## ZnInGaO$_{4}$ (indium gallium zinc oxide) in R3m, silicon-for-oxygen substitution ($\mathrm{Si_{O}}$), ordered supercell, O site with 1 Zn + 3 In neighbours, charge state +4, Si relaxed off-site (interstitial–vacancy-like), free-carrier scattering excluded, 1×10²⁰ defects cm⁻³, direction-averaged
r²SCAN + T-matrix and Boltzmann transport results
remark: this method missed its lab check on dopants that give free carriers; the defect's scattering is probably a little low; the real, disordered material conducts heat much less well; rough, as an atom is too loosely held to be harmonic
LTC at 300 K with a 20 nm boundary MFP: 3.73 W/m-K
LTC at 300 K with a 100 nm boundary MFP: 5.14 W/m-K
LTC at 300 K with a 1000 nm boundary MFP: 7.27 W/m-K

## the reaction CH3CH2I* → C2H5* + I* on Ru(0001) precovered with 11.8 F per nm², 1.02 nm² cell
harmonic transition-state theory on rev-vdW-DF2 results
remark: this method missed its lab check on clean surfaces' barriers; the barrier may be far too high, as the path may not begin at the reactant's lowest pose; only an estimate, as no saddle converged
log10 of the rate constant of the forward reaction in s⁻¹ at 200 °C: -7.7
log10 of the rate constant of the forward reaction in s⁻¹ at 300 °C: -4.1
log10 of the rate constant of the forward reaction in s⁻¹ at 400 °C: -1.6
log10 of the reactive sticking probability at 300 °C, assuming no blocking by the layer: -9.4

## TiN in Fm-3m, cleavage through a sheet of Mo on Ti sites in the (100) plane, 2.79 Mo per nm² or 1 per 4 primitive cells of the plane, neutral cell, cut between atomic planes 2.12 Å apart, with Ti and N outermost on both sides, with Mo on the relaxed surface after cleaving
DFT-r2SCAN results
workfunction (of the face with Mo): 2.90 eV

## Al(dmap) adsorbed on Al-terminated NiAl(100), dmap: 1-dimethylamino-2-propoxide
optB88-vdW//rev-vdW-DF2 results
remark: the same calculation in rev-vdW-DF2 missed its lab check
E$_{f}$ [Al(s)/CH$_{4}$(g)/H$_{2}$O(g)/NH$_{3}$(g)/H$_{2}$(g) references]: 1.37 eV